We ran LDA on cubic BaO3Ti (Pm-3m) and found that its polycrystalline shear modulus G is 125 GPa, its polycrystalline Young's modulus E is 309 GPa, its ν (polycrystalline) is 0.237, its elastic tensor component C11 is 349 GPa, its elastic tensor component C12 is 119 GPa and its elastic tensor component C13 is 119 GPa. As measured, BaO3Ti (Pm-3m) has a Young's modulus of 120 GPa (cubic, ceramic, above Tc), a C11 of 214 GPa (cubic) and a C12 of 140 GPa (cubic). As measured, BaO3Ti (P4mm) has a Poisson's ratio of 0.325 (298 K). As measured, BaO3Ti (tetragonal, P4mm) has a shear modulus of 67 GPa (polycrystal, 293 K).